First-principles data

Calculations on orthorhombic CsBe4(BO3)3 (Pnma) with derived from the study of a defect (r2SCAN, against HSE06's band edges), and from the study of self-trapping (r2SCAN, with the carrier's self-interaction removed) yield an energy cost of replacing a hole with a proton of -0.76 eV.
Calculations on H at an interstitial site in monoclinic HfO2 with derived from the study of a defect (r2SCAN, against HSE06's band edges), and from the study of self-trapping (r2SCAN, with the carrier's self-interaction removed) yield an energy cost of replacing a hole with a proton of -1.34 eV.
With derived from the study of a defect (r2SCAN, against HSE06's band edges), and from the study of self-trapping (r2SCAN, with the carrier's self-interaction removed), we obtain for Y3InO6 (R-3) an energy cost of replacing a hole with a proton of -1.31 eV.